GdVO4 (gadolinium vanadate) (I41/amd)
functional: HSE06+D3
computed bandgap: 4.7 eV